Simulation summary

Ta (Im-3m), free-standing 3.04 nm thick (110) film, 13 atomic layers by r²SCAN (remark: a lower magnetic state may have been missed) => density of states at the Fermi level 1.18 states/(eV atom)
the aqueous oxidation of the Si-H bond of SiH(SiH3)2-H (a cluster model of silicon) by H2O2 with H3O⁺, 3 further explicit waters, etchant at 1 mol/L, its parts already together, one-step oxidation by DLPNO-CCSD(T)/CBS//B3LYP-D4 plus ωB97M-V/SMD solvation (remark: this method missed its lab check) => Gibbs energy barrier at 25 °C (largest rise from the reactants or any minimum reached first) 132.0 kJ/mol, log10 of the Eyring rate per bond in s⁻¹ (25 °C, 1 mol/L of preassociated etchant) -10.3
4H-SiC (P63mc), N on C's site next to P on C's site, 4H polytype, charge +1, spin 1/2, on the hexagonal site of C and the hexagonal site of C, about C1 symmetry, nucleus: C with 4 Si at 1.85 to 1.89 Å, 1.85 Å from the atom with the most spin by PBEsol on HSE06 geometries (remark: sensitive to the k-mesh) => isotropic ¹³C hyperfine coupling a 52.2 MHz, axial ¹³C hyperfine coupling b (A∥ = a + 2b) 1.76 MHz, net spin on the atom (in its Voronoi cell) 0.035 electrons
reaction Sc(Me-amd)(Cp)* → Sc(Me-amd)* + (Cp)* on Al/Sc-terminated Al3Sc(111), Me-amd: N,N'-dimethylacetamidinate by rev-vdW-DF2 (remark: this method puts whole depositions too far uphill) => reaction energy (each species adsorbed separately) 0.80 eV
amorphous In-Ga-Zn oxide (In:Ga:Zn = 2:1:2), O atom (neighbours Ga at 1.93 Å (which has 5 O), Zn at 1.98 Å (5 O), Zn at 2.00 Å (4 O), In at 2.13 Å (6 O)), defect-free, quenched sample 2, 1 eV broadening, energy scale calibrated to ZnO's measured peak by r2SCAN with a full core hole (remark: not checked against measurements; a learned potential made the glass) => peak cross-section of the O K-edge absorption (1st of 3 peaks) 1.11 Mb, peak cross-section of the O K-edge absorption (2nd of 3 peaks) 0.82 Mb, peak cross-section of the O K-edge absorption (3rd of 3 peaks) 0.69 Mb
amorphous In-Ga mixed oxide with a molar In-to-Ga ratio of 1:1, O atom (bonded to 1 In and 2 Ga at 1.84 to 2.09 Å), undefected host, quenched structure no. 4 by r2SCAN with semicore states (remark: such values missed their lab check; a learned potential made the glass) => quadrupole coupling C_Q of ¹⁷O 5.72 MHz
wurtzite CoO(0001) with 5.7 bridging OH per nm² (a model of native cobalt oxide), reaction MoCl5 → MoCl4* + Cl* at a full inhibitor layer of acetic acid (bound by AcOH + OH* → C2H3O2* + H2O; 5.7 per nm²), less one molecule per cell,, surface cell area 1.40 nm² by HSE06-D3(BJ)//r2SCAN+rVV10 (remark: not checked against measurements; from a constrained structure, not a true saddle; its electronic state is in doubt; the top may be a constrained point on the way into the layer) => transition-state energy (relative to the separated reactants) -0.30 eV, shift of the transition-state energy by the inhibitor (inhibited less uninhibited surface, each at its best site) 3.92 eV
Zn-Zr co-doped wurtzite GaN with 16.7% Zn and 16.7% Zr on the cation sites, σ = 0, single SQS configuration, Ga₃₂Zn₈Zr₈N₄₈ by PBEsol (remark: not checked against measurements) => lattice constant a 3.268 Å, lattice constant c 5.217 Å
HF attack on a Ga(OH)₂(H₂O)-PH₂ cluster representing GaP with Ga–P bond rupture in aqueous medium, 1 M etchant, 6 more waters treated explicitly, bond from the metal to the incoming group forms first by PBE0-D3(BJ)/SMD//B3LYP-D4 (remark: this method missed its lab check; the metal has fewer neighbors than in many solids, so may react far more easily than its film; the metal may hold too few waters; ωB97M-V's barriers on metals are below measured ones) => Gibbs energy barrier at 25 °C (largest rise from the reactants or any minimum reached first) 62.0 kJ/mol, log10 of the Eyring rate per bond in s⁻¹ (25 °C, 1 mol/L of etchant) 1.9
N(CH₃)₂ on the Si-precovered (14.5 atoms nm⁻²), Si-terminated tetragonal MoSi₂(112) surface, supercell area of 1.24 nm² by RPBE//rev-vdW-DF2 (remark: the same calculation in rev-vdW-DF2 missed its lab check on clean surfaces; the layer is metastable) => formation energy (against CH4(g), NH3(g) and H2(g)) 1.40 eV, change in adsorption energy from the clean surface (positive if weaker) -0.12 eV
SrCdGe (Pnma), r2SCAN structure, axes b < a < c by PBEsol => ballistic conductance per area (across the (001) plane) 0.106 ×10¹⁵ S/m², ballistic conductance per area (across the (100) plane) 0.0663 ×10¹⁵ S/m², ballistic conductance per area (across the (010) plane) 0.0954 ×10¹⁵ S/m², ballistic conductance per area (across the (110) plane) 0.0908 ×10¹⁵ S/m², ballistic conductance per area (across the (101) plane) 0.0943 ×10¹⁵ S/m², ballistic conductance per area (across the (011) plane) 0.0996 ×10¹⁵ S/m²
hydroxylated hexagonal La2O3(0001), with 10.0 OH per nm², reaction O-H* + Ta(NtBu)(NEt2)3 → O-Ta(NtBu)(NEt2)2* + HNEt2 (first ligand exchange), 1.20 nm² cell by rev-vdW-DF2//r2SCAN+rVV10 (remark: r2SCAN+rVV10 missed its lab check on barriers; crowded by its periodic images) => activation barrier (from the adsorbed state) 0.25 eV, transition-state energy (relative to the separated reactants) -0.87 eV, reverse barrier (from the adsorbed products) 0.22 eV
O-doped Σ9 (221)[11̄0] symmetric tilt grain boundary of fcc Rh, on a Rh site at a distance of 0.8 Å from the grain boundary plane, 1 solute atom per 0.87 nm² of boundary by r²SCAN (remark: this method missed its lab check; the solute relaxes over 1 Å off that site) => segregation energy from an interstitial site in bulk Rh (negative if bound) -0.56 eV
H interstitial close to the Si(001)/Al₂O₃ interface, 1.5 Å into the amorphous Al2O3 from interface 2, the lower (001) face of Si against Al2O3, bonded to 1 O at charge +1, bonded to 1 Si at charge -1 by r²SCAN (remark: one site in one model; its depth differs with its charge; the same calculation in HSE06 missed its lab check) => transition level above valence band of Si (+1/-1) 0.63 eV
Si-alloyed polar Pca2₁ HfO₂ with Si on 6.25% of cation sites, film constrained in plane to the (001) net of the polar phase, biaxially strained by +1%, own lowest-energy orientation, alloy modeled by one Hf₃₀Si₂O₆₄ SQS by HSE06 on r2SCAN+rVV10 geometries (remark: not checked against measurements) => computed band gap (counting any defect levels) 6.12 eV
N adatom on clean Cu(111), surface coverage 1.14 /nm² by RPBE (remark: the same calculation in r2SCAN+rVV10 missed its lab check) => adsorption energy (negative if bound) -3.46 eV, adsorption energy (against half a free N2 molecule) 1.60 eV
bixbyite In₂O₃, boron interstitial, lowest-energy structure on the migration pathway by PBEsol (remark: a rival form or path lies close; not checked against measurements) => lowest principal value of the elastic dipole (positive if it expands the crystal) (charge +3, Fermi level at the valence band top) 14.3 eV, middle principal value of the elastic dipole (positive if it expands the crystal) (charge +3, Fermi level at the valence band top) 15.5 eV, highest principal value of the elastic dipole (positive if it expands the crystal) (charge +3, Fermi level at the valence band top) 19.6 eV
gaseous Rh(C4H6)⁻, singlet, anion of: (butadiene)rhodium by ωB97M-V//ωB97X-D3(BJ) (remark: a ground state's spin is unsure) => electronic energy of the triplet relative to the singlet 0.05 eV
reaction Ru(Me-amd)(CO)2* → Ru(Me-amd)(CO)* + CO* on Ru(10-15), Me-amd: N,N'-dimethylacetamidinate by r2SCAN+rVV10//rev-vdW-DF2 (remark: this method puts whole depositions too far uphill) => reaction energy (each species adsorbed separately) -0.22 eV
interstitial H near the interface of SiO2 on the polar faces of 4H-SiC, 4.1 Å into the amorphous SiO2 from interface 2, the C face, (000-1), of 4H-SiC against SiO2, bonded to 1 O at charge +1, bonded to 1 Si at charge -1 by TASK (remark: one site in one model; the same calculation in HSE06 missed its lab check) => effective correlation energy U (charge 0) -0.67 eV
wurtzite AlN (P63mc), interstitial O, charge -2, atom: N with 4 Al at 1.82 to 1.96 Å, 2.4 Å from the defect by r²SCAN => Bader charge of N (ground state) -2.38 e, change in the Bader charge of N (from the perfect crystal) 0.02 e
a-SiO₂ with a surface OH coverage of 4.1 per nm², reaction O-H* + MoO2Cl2 → O-MoO2Cl* + HCl at a full inhibitor layer of butylphosphonic acid (bound by BuPO3H2 + OH* → PC4H10O3* + H2O; 3.4 per nm²), surface cell area 1.45 nm² by r2SCAN+rVV10 (remark: not checked against measurements; one patch of a glass that a learned potential made; the slab has a lower form) => reaction energy (from the separated reactants to the adsorbed products) 0.80 eV
monoclinic HfO₂, copper-nitrogen pair (Cuᵢ–N_O), most favourable atomic arrangement for each defect charge by r²SCAN (remark: not checked against measurements) => relaxation volume (charge +2, Fermi level at the valence band top) 7.2 Å³, relaxation volume (charge +2, Fermi level at the conduction band bottom) 8.9 Å³, slope of the formation energy with tensile biaxial strain in the (001) plane (charge +2, Fermi level at the valence band top) -167 meV/%, slope of the formation energy with tensile strain under uniaxial stress along [100] (charge +2, Fermi level at the valence band top) -59 meV/%
α-Al₂O₃(0001) (hydroxylated, 15.3 μ-OH/nm²), ordered monolayer of the silanetriol C18H40O3Si (O-H* + R-Si(OH)3 → O-Si(OH)2R* + H2O, R = octadecyl), molecules packed at 3.41 per nm², 2 to a cell by optB88-vdW on rev-vdW-DF2 geometries (remark: not checked against measurements; the silanes aren't cross-linked) => reaction energy per molecule (from the uncoated surface and the gas, negative if favourable) -2.49 eV
Σ21 (4-21)[11-2] symmetric tilt grain boundary in rock-salt TiN by PBEsol (remark: not checked against measurements) => work of separation 2.96 J/m²
IrH(PF₃)₄(g) + 1/6 CH₃CH(CH₃)OH(g) → Ir(s) + 4 PF₃(g) + 1/2 CH₄(g) + 1/6 H₂O(g) by optB88-vdW//rev-vdW-DF2 (remark: this method missed its lab check, putting depositions too far uphill) => electronic reaction energy 1.63 eV, reaction free energy with each gas at 1 bar (200 °C) -1.23 eV, reaction free energy with each gas at 1 bar (300 °C) -1.77 eV, reaction free energy with each gas at 1 bar (400 °C) -2.31 eV
a-InGaZnO₄ obtained at a quenching rate of 3 K ps⁻¹, O atom (bonded to 1 In, 1 Ga and 2 Zn; 3.68 Å from the defect) at interstitial H (charge +1; as a hydroxyl; nearest metals Zn at 2.5 Å, In at 2.6 Å, Ga at 2.9 Å, Zn at 2.9 Å and Zn at 3.1 Å) by r²SCAN (remark: such values missed their lab check; a learned potential made the glass; includes a lasting rearrangement of the glass) => quadrupole coupling C_Q of ¹⁷O -1.76 MHz, field-gradient asymmetry η 0.84
hexagonal VSi₂ by r²SCAN (remark: not checked against measurements) => Fermi surface area summed over both spins 17.4 Å⁻², mean Fermi velocity 2.87 ×10⁵ m/s, density of states at the Fermi level 0.646 states/(eV atom)
bare Au(111), ordered monolayer of the thiol C11H25NS (R-SH → RS* + ½ H2, R = 11-aminoundecyl), 4.58 molecules per nm², 1 per cell by r2SCAN+rVV10 on rev-vdW-DF2 geometries (remark: this kind of calculation missed its lab check; without the metal adatoms that real thiolates bind; such changes were mostly too negative; without the herringbone reconstruction) => change in work function on coating -1.89 eV
hydroxylated (0001) slab of wurtzite ZnO (bridging OH: 5.6 nm⁻²), O atom (in ClMoO2; bonded to Mo, and to Zn of the surface) of the adsorbed product of the step O-H* + MoO2Cl2 → O-MoO2Cl* + HCl, at a coverage of 0.92/nm² by HSE06 ΔSCF on r2SCAN+rVV10 geometries (remark: its lab check passed, but had no case like this; the slab has an unscreened polarization field; the slab's own field lowers the top's lines by roughly 0.2 eV against the substrate's; the product may have lower forms; less sure, as electrons probably drifted into a level that the hole pulls down) => core-level O 1s binding energy (from the vacuum level of the adsorbate-free surface, calibrated to one measured line) 533.61 eV, core-level O 1s binding-energy shift (relative to the substrate's own line) 0.49 eV
zinc-blende GaP, hydrogen interstitial, charge 0, spin 1/2, about C3v symmetry, nucleus: Ga with 4 P at 2.37 to 2.63 Å, with the most spin by r2SCAN on HSE06 geometries (remark: this charge is never the stable one) => net spin on the atom (in its Voronoi cell) 0.261 electrons
Mo(110) + 8.0 F nm⁻² (terrace), etch step *MoOF2 + *F → MoOF3(g) (the Mo is an adatom, and takes F from the terrace), 1.12 nm² supercell by RPBE//r2SCAN+rVV10 (remark: not checked against measurements; the open-shell product is less sure) => overall barrier (largest rise from any state to a later one, desorption included) 1.91 eV